1. NbZrTa2Si3Ge (space group #6), 2/2 superlattice: PBEsol mean distance from Nb to its 12 nearest neighbours 2.897 Å, mean distance from Zr to its 12 nearest neighbours 2.943 Å
2. Al2Pt2Co2NbTi (space group #47), 1/1 superlattice: r2SCAN mean distance from Nb to its 12 nearest neighbours 2.727 Å